{"formula": "InGaZnO4 in a low-density amorphous state at 5.53 g/cm³", "case": "O atom (of a hydroxyl; neighbours Zn at 1.96 Å (which has 5 O), In at 2.12 Å (4 O); H at 0.967 Å; 0.97 Å from the defect) at interstitial H (charge -1; as a hydroxyl; nearest metals Zn at 2.4 Å, Ga at 2.5 Å, In at 2.5 Å, In at 2.8 Å and Ga at 3.2 Å)", "xc": "r2SCAN", "remark": "not checked against measurements; a learned potential made the glass; metals trap two of the electrons, and in HSE06 such forms are almost never as stable as charge +1; includes a lasting rearrangement of the glass; without the cell's charged background, about 0.2 eV higher per unit of positive charge; with the core hole its sign may differ", "initial-state O 1s core-level binding energy shift relative to the O average in the defect-free film [eV]": 0.41, "initial-state O 1s core-level binding energy shift relative to the same atom in the defect-free structure [eV]": 0.85}
{"formula": "amorphous InGaZnO_x (In/Ga/Zn molar ratio 1/4/1)", "case": "O atom (bonded to 2 In and 2 Ga; 2.46 Å from the defect) at an O vacancy (charge 0; the missing O was bonded to 1 In and 2 Ga; nearest metals Ga at 1.3 Å, Ga at 1.7 Å, In at 2.5 Å, Ga at 3.1 Å and Ga at 3.4 Å)", "xc": "r2SCAN", "remark": "not checked against measurements; a learned potential made the glass; with the core hole its sign may differ", "initial-state O 1s core-level binding energy shift relative to the O average in the defect-free film [eV]": 0.03, "initial-state O 1s core-level binding energy shift relative to the same atom in the defect-free structure [eV]": 0.28}
{"formula": "amorphous InGaZnO_x (In/Ga/Zn molar ratio 1/1/4)", "case": "O atom (bonded to 1 Ga and 3 Zn; 2.92 Å from the defect) at an O vacancy (charge 0; the missing O was bonded to 2 Ga and 1 Zn; nearest metals Ga at 1.4 Å, Ga at 1.6 Å, Zn at 1.7 Å, Ga at 3.1 Å and Ga at 3.5 Å)", "xc": "r2SCAN", "remark": "not checked against measurements; a learned potential made the glass; with the core hole its sign may differ", "initial-state O 1s core-level binding energy shift relative to the O average in the defect-free film [eV]": 0.29, "initial-state O 1s core-level binding energy shift relative to the same atom in the defect-free structure [eV]": 0.00}
{"formula": "amorphous InGaZnO_x (In/Ga/Zn molar ratio 5/1/6)", "case": "O atom (bonded to 2 In and 1 Zn; 2.84 Å from the defect) at an O vacancy (charge +2; the missing O was bonded to 2 In and 2 Zn; nearest metals Zn at 1.9 Å, In at 2.2 Å, In at 2.3 Å, Zn at 2.6 Å and Ga at 3.2 Å)", "xc": "r2SCAN", "remark": "not checked against measurements; a learned potential made the glass; without the cell's charged background, about 0.2 eV higher per unit of positive charge; with the core hole its sign may differ", "initial-state O 1s core-level binding energy shift relative to the O average in the defect-free film [eV]": -0.15, "initial-state O 1s core-level binding energy shift relative to the same atom in the defect-free structure [eV]": 0.23}
{"formula": "indium gallium oxide (amorphous, 3 In per 1 Ga)", "case": "O atom (bonded to 4 In; 3.29 Å from the defect) at interstitial H (charge +1; as a hydroxyl; nearest metals In at 2.5 Å, In at 2.6 Å, In at 2.8 Å, In at 2.9 Å and In at 2.9 Å)", "xc": "r2SCAN", "remark": "not checked against measurements; a learned potential made the glass; without the cell's charged background, about 0.2 eV higher per unit of positive charge; with the core hole its sign may differ", "initial-state O 1s core-level binding energy shift relative to the O average in the defect-free film [eV]": 0.02, "initial-state O 1s core-level binding energy shift relative to the same atom in the defect-free structure [eV]": 0.10}
{"formula": "amorphous In-Ga oxide (In:Ga = 1:2)", "case": "O atom (neighbours Ga at 1.86 Å (which has 4 O), Ga at 1.91 Å (4 O), In at 2.16 Å (5 O)), defect-free, quenched sample 1", "xc": "r2SCAN", "remark": "not checked against measurements; a learned potential made the glass", "initial-state O 1s core-level binding energy shift relative to the O average in the defect-free film [eV]": 0.42}
{"formula": "amorphous InGaZnO_x (In/Ga/Zn molar ratio 1/1/2)", "case": "O atom (neighbours Ga at 1.92 Å (which has 4 O), Zn at 1.99 Å (4 O), Zn at 2.06 Å (4 O), In at 2.28 Å (6 O); 2.36 Å from the defect) at an O vacancy holding one H (charge +1; as H on metal; the missing O was bonded to 2 Ga and 1 Zn; nearest metals Ga at 1.7 Å, Ga at 1.9 Å, Zn at 2.0 Å, In at 3.2 Å and Zn at 3.4 Å)", "xc": "r2SCAN", "remark": "not checked against measurements; a learned potential made the glass; without the cell's charged background, about 0.2 eV higher per unit of positive charge; with the core hole its sign may differ", "initial-state O 1s core-level binding energy shift relative to the O average in the defect-free film [eV]": 0.57, "initial-state O 1s core-level binding energy shift relative to the same atom in the defect-free structure [eV]": 0.87}
{"formula": "amorphous In-Ga-Zn oxide (In:Ga:Zn = 3:1:1)", "case": "O atom (neighbours Zn at 1.98 Å (which has 5 O), Zn at 2.05 Å (5 O), In at 2.08 Å (5 O), In at 2.46 Å (6 O)), defect-free, quenched sample 1", "xc": "r2SCAN", "remark": "not checked against measurements; a learned potential made the glass", "initial-state O 1s core-level binding energy shift relative to the O average in the defect-free film [eV]": -0.14}
{"formula": "amorphous InGaZnO_x (In/Ga/Zn molar ratio 2/3/1)", "case": "O atom (bonded to 2 In and 1 Ga; 3.00 Å from the defect) at interstitial H (charge +1; as a hydroxyl; nearest metals Ga at 2.4 Å, Zn at 2.8 Å, In at 2.8 Å, In at 3.4 Å and In at 3.5 Å)", "xc": "r2SCAN", "remark": "not checked against measurements; a learned potential made the glass; without the cell's charged background, about 0.2 eV higher per unit of positive charge; with the core hole its sign may differ", "initial-state O 1s core-level binding energy shift relative to the O average in the defect-free film [eV]": -0.06, "initial-state O 1s core-level binding energy shift relative to the same atom in the defect-free structure [eV]": 0.07}
{"formula": "gallium zinc oxide (amorphous, 1 Ga per 5 Zn)", "case": "O atom (bonded to 4 Zn; 3.60 Å from the defect) at an O vacancy holding one H (charge +1; as H on metal; the missing O was bonded to 1 Ga and 2 Zn; nearest metals Ga at 1.9 Å, Zn at 2.0 Å, Zn at 2.6 Å, Zn at 2.8 Å and Zn at 2.9 Å)", "xc": "r2SCAN", "remark": "not checked against measurements; a learned potential made the glass; includes a lasting rearrangement of the glass; without the cell's charged background, about 0.2 eV higher per unit of positive charge; with the core hole its sign may differ", "initial-state O 1s core-level binding energy shift relative to the O average in the defect-free film [eV]": 0.36, "initial-state O 1s core-level binding energy shift relative to the same atom in the defect-free structure [eV]": 0.50}
{"formula": "non-crystalline Ga2O3", "case": "O atom (bonded to 3 Ga; 3.43 Å from the defect) at interstitial H (charge -1; as H on metal; nearest metals Ga at 1.6 Å, Ga at 1.7 Å, Ga at 2.5 Å, Ga at 2.6 Å and Ga at 3.2 Å)", "xc": "r2SCAN", "remark": "not checked against measurements; a learned potential made the glass; usually not the lowest form at this charge; without the cell's charged background, about 0.2 eV higher per unit of positive charge; with the core hole its sign may differ", "initial-state O 1s core-level binding energy shift relative to the O average in the defect-free film [eV]": -0.07, "initial-state O 1s core-level binding energy shift relative to the same atom in the defect-free structure [eV]": -0.20}
{"formula": "amorphous InGaZnO_x (In/Ga/Zn molar ratio 1/2/1)", "case": "O atom (bonded to 1 In and 2 Ga; 2.75 Å from the defect) at an O vacancy holding two H (charge 0; as two H on metals; the missing O was bonded to 1 In, 2 Ga and 1 Zn; nearest metals Ga at 1.8 Å, Ga at 2.1 Å, In at 2.1 Å, Zn at 2.6 Å and Zn at 3.6 Å)", "xc": "r2SCAN", "remark": "not checked against measurements; a learned potential made the glass; with the core hole its sign may differ", "initial-state O 1s core-level binding energy shift relative to the O average in the defect-free film [eV]": 0.28, "initial-state O 1s core-level binding energy shift relative to the same atom in the defect-free structure [eV]": -0.04}